Simulation summary

compound; space group; case; method; remark; true stress at 15% tensile strain [GPa]; true stress at 17.5% tensile strain [GPa]; true stress at 20% tensile strain [GPa]; true stress at 22.5% tensile strain [GPa]; true stress at 25% tensile strain [GPa]; true stress at 27.5% tensile strain [GPa]
Mo2C; Pbcn, No. 60; ζ-Fe2N prototype, lattice axes ordered a < c < b, tensile loading along [001], transverse and shear stresses relaxed; r2SCAN; past the first instability in r2SCAN; 35.3; 36.3; 36.9; 36.9; 36.3; 34.7